Simulation summary

[r2SCAN+rVV10] fluorine-passivated Si(100)-2×1 surface with one fluorine atom on each dimer atom, etch step (*Si)2(*SiF)SiF + HF(g) → (*Si)2SiF2 + *SiHF (HF breaking the Si-Si dimer bond; doped with P; P in place of a subsurface Si, two bonds from the site), cell area 1.18 nm² (remark: not checked against measurements; a state is metallic, and so sensitive to the k-mesh; for very heavy doping, and the dopant's effect is uncertain by about 0.1 eV): reaction energy (from the separated reactants to the product) = -1.56 eV